First-principles data

compound	space group	case	method	result	measured
CH4N2Te	P4/nmm	-	RS-DDH	theoretical lowest direct bandgap 4.677 eV	-
rhombohedral InSe	-	-	r²SCAN+D3(BJ)	theoretical lowest direct bandgap 0.831 eV	smallest direct gap = 1.35 eV (rhombohedral)
TiZr2S5Se	Cm	-0.75% (001) biaxial strain	vdW-DF-C09	theoretical lowest direct bandgap 0.501 eV	-
NaBSe2	I-42d	-	DFT-r2SCAN	theoretical lowest direct bandgap 2.931 eV	-
C6H8N2O2	P21/c	+2% biaxial strain in the (010) plane	optB88-vdW	theoretical lowest direct bandgap 2.402 eV	-
Cd3Be5Te8	R3m	-	DFT-PBEsol	theoretical lowest direct bandgap 1.160 eV	-
ZnSnSeTe	P3m1	on the lattice of CdSnSeTe	DFT-HSE06	theoretical lowest direct bandgap 0.438 eV	-
C19Cr2Fe3O19Sb2	P-1	under uniaxial strain of -3% in the [010] direction, other dimensions fixed	DFT-HSE06	theoretical lowest direct bandgap 2.814 eV	-
WSnO4	Pnna	+3% shear strain between [001] and [100]	DFT-r2SCAN	theoretical lowest direct bandgap 1.427 eV	unstrained WSnO4 (β, P213): optical gap = 2.91 eV (powder, microcubes)
K4TlInCl6	C2/m	-	DFT-HSE06	theoretical lowest direct bandgap 4.328 eV	-
PbH3Cl	Cmc21	-	HSE06+D3	theoretical lowest direct bandgap 5.040 eV; hole effective mass (harmonic mean over directions) 1.649 m0	-
C22H8S6	P-1	-	HSE06+D3	theoretical lowest direct bandgap 1.575 eV	-
SnH3Br	Pmn21	-	HSE06+D3(BJ)	theoretical lowest direct bandgap 4.847 eV	-
C10H7F2N3O	P-1	under an applied pressure of 1 GPa	HSE06+D3	theoretical lowest direct bandgap 4.298 eV	-
C5H8NO3PTe	P21/c	-	rVV10	theoretical lowest direct bandgap 1.583 eV	-
KInO2	R-3m	lattice parameters set to KPrO2 values	PBEsol+SOC	theoretical lowest direct bandgap 1.369 eV	-